Simulation summary

1. alpha-As2Te3 (space group C2/m), interstitial Ta: DD-RSH-CAM (remark: this charge state isn't settled) nearest-neighbour Ta–Te distance, charge state +5 2.62 Å, nearest-neighbour Ta–Te distance, charge state +3 2.56 Å, nearest-neighbour Ta–As distance, charge state +1 2.65 Å, nearest-neighbour Ta–As distance, charge state 0 2.66 Å